When Cd2Hg2SeTe3 [P3m1] is calculated with Stillinger-Weber (force field), the lowest optical phonon at the zone centre (negative if imaginary) is 31.43 cm⁻¹.
When Zr4Mo [#87] (on the lattice of Ti4Mo) is calculated with r2SCAN, the phonon-limited resistivity at 300 K is 35 μΩ cm.
When Ta2NbVN4 [#25] is calculated with PET-OMat-S (machine-learned potential), the lowest optical phonon at the zone centre (negative if imaginary) is 179.2 cm⁻¹.
We ran HSE12 on VFeSb [#194] (remark: doubtful) and found that its net magnetic moment is 2.0 μB/atom.